First-principles data

Within the study of adsorption in HSE06+D4 (starting from r²SCAN's structures), MoN4Zn3(100) surface in #215 (slab: large) is found to have an adsorption energy of H by HSE06+D4 of -0.61 eV.